compound; theory; electron barrier [eV]
Al2O3 (01−12) (corundum type)–In (101) interface; r2SCAN+rVV10 with HSE06 band edges; 3.60